With r2SCAN+rVV10, we obtain for a surface Ru atom (bonded to 9 Ru, and to S of the adsorbate; level with the adsorbate-free surface's top heavy atom) beside reacted PhSH (split into C6H5S (on Ru) and H (on Ru)) on clean Ru(0001) (adsorbed at a surface density of 0.99 × 10¹⁴ per cm²) (remark: other products may be lower) a min. Ru-Ru bond distance of 2.59 Å, a maximum Ru–Ru bond length of 2.75 Å and a Ru(surface)-S(adsorbate) bond distance of 2.38 Å.